Formula  Space group  System  Method  Remark  CBM effective mass [m_e]
Bi$_2$O$_2$BrI  P4mm, No. 99  isolated sheet, 1 layer  DFT (LDA)  -  0.21
K$_4$Cu$_2$SbBi  Amm2, No. 38  -  DFT-r2SCAN  -  0.31
SnGeS3  P21/c  sheet, 1 layer  DFT (LDA)  -  0.72
NbGaF$_6$  Fm$\bar{3}$m, No. 225  -  DFT (LDA)  doubtful  3.93
Sc2GeO5  I41/amd  -  MGGAC  -  0.69
Sn3GeSe4  Cmc21  -  r²SCAN+rVV10  doubtful  0.25
ZrS2  R-3m  sheet, 1 layer  HSE06+D3  -  0.49
Ga2Al2TeSe5  P1  -  DFT-PBEsol  doubtful  0.26
Cl2 S2 U1  R-3m  -  r²SCAN+D3(BJ)  doubtful  5.22
TaGaOCl4  C2  two-dimensional crystal, 1-layer  DFT-PBEsol  -  0.67
MgI$_2$  R$\bar{3}$m, No. 166  isolated sheet, 2 layers  rVV10  -  0.41
SrTcO$_3$  C2/m, No. 12  -  DFT (LDA)  -  1.50
Mg2Cd2HgSeTe4  C2  -  GLLB-SC  -  0.14
HgSe  Pnma, No. 62  isolated sheet, 3 layers  HSE06+D3  -  0.18
Cs$_2$CuAuCl$_6$  I4/mmm, No. 139  -  DFT-PBEsol  -  0.27
MoSSe  R3m, No. 160  isolated sheet, 4 layers  HISS  doubtful  0.41